Crystal  Symmetry  Case  Theory  Remark  Result
o-HfO₂  Pca2₁  Ti atom occupying a Hf lattice site, charge -1, spin 1/2, about C1 symmetry, nucleus: Hf with 7 O at 2.05 to 2.27 Å, 3.54 Å from the atom with the most spin  HSE06  the electron may be partly the host's own  net unpaired spin inside the atomic Voronoi polyhedron 0.000 electrons
HfZrO₄  Pc  Y atom occupying a Hf lattice site adjacent to a W atom occupying a Hf lattice site, polar orthorhombic phase, Hf and Zr in alternate (001) planes, charge -1, spin 1, about C1 symmetry, nucleus: Hf with 7 O at 2.05 to 2.25 Å, 3.53 Å from the atom with the most spin  HSE06  -  net unpaired spin inside the atomic Voronoi polyhedron 0.002 electrons; d-orbital spin population in the atom's PAW sphere 0.001 electrons
4H-SiC  -  Be atom occupying a Si lattice site adjacent to a Be atom occupying a Si lattice site, 4H polytype, charge -1, spin 1/2, on the hexagonal site of Si and the hexagonal site of Si, about C1 symmetry, nucleus: Si with 4 C at 1.84 to 1.93 Å, 1.87 Å from the atom with the most spin  PBEsol on HSE06 geometries  -  net unpaired spin inside the atomic Voronoi polyhedron 0.007 electrons